alpha-aluminum(III) oxide, Bi incorporated on the Al sublattice, charge +1, spin 1/2, about C3 symmetry, nucleus: O with 4 Al at 1.83 to 2.00 Å, 4.2 Å from the atom with the most spin, mean of 3 alike; r2SCAN on HSE06 geometries; net spin within the atom's Voronoi cell: 0.013 electrons
GaAs, v_As-C_As associate, charge -1, spin 1/2, about C1 symmetry, nucleus: Ga with 3 As at 2.50 to 2.61 Å and 1 Ga at 2.84 Å, 3.56 Å from the atom with the most spin; r2SCAN on HSE06 geometries (remark: this charge is never the stable one); net spin within the atom's Voronoi cell: 0.044 electrons
alpha-quartz SiO2 [P3221], Ga on Si's site next to Mg on Si's site, charge 0, spin 1/2, about C1 symmetry, nucleus: Si with 4 O at 1.60 to 1.62 Å, 3.58 Å from the atom with the most spin; PBEsol on HSE06 geometries; net spin within the atom's Voronoi cell: 0.000 electrons
Ge, Feᵢ, at the measured lattice, charge +1, spin 3/2, about C3v symmetry, nucleus: Ge with 4 Ge at 2.44 to 2.45 Å, 4.73 Å from the atom with the most spin, mean of 3 alike; DD-PBE0 on HSE06 geometries; net spin within the atom's Voronoi cell: 0.005 electrons
o-HfO₂ [Pca2₁], Zr_Hf-Sc_Hf associate, charge 0, spin 1/2, about C1 symmetry, nucleus: Hf with 7 O at 2.03 to 2.24 Å, 2.24 Å from the atom with the most spin; r2SCAN on HSE06 geometries (remark: the electron may be partly the host's own); net spin within the atom's Voronoi cell: -0.010 electrons
hexagonal La2O3 [P-3m1], Al on La's site next to F on O's site, charge 0, spin 1/2, on the O site with 6 La at a mean 2.73 Å, about C1 symmetry, nucleus: La with 7 O at 2.41 to 2.97 Å, 3.76 Å from the atom with the most spin; r2SCAN on HSE06 geometries (remark: the cell is far too small for this state); net spin within the atom's Voronoi cell: 0.112 electrons
4H-SiC [P6₃mc], Cd_Si, 4H polytype, charge 0, spin 1, on the hexagonal site of Si, about Cs symmetry, nucleus: Si with 4 C at 1.86 to 1.89 Å, 1.86 Å from the atom with the most spin; r2SCAN on HSE06 geometries; net spin within the atom's Voronoi cell: 0.007 electrons
AlN, v_Al-Hf_Al associate, charge -1, spin 1/2, about C1 symmetry, nucleus: Al with 4 N at 1.87 to 1.90 Å, 1.87 Å from the atom with the most spin; r2SCAN on HSE06 geometries; net spin within the atom's Voronoi cell: -0.003 electrons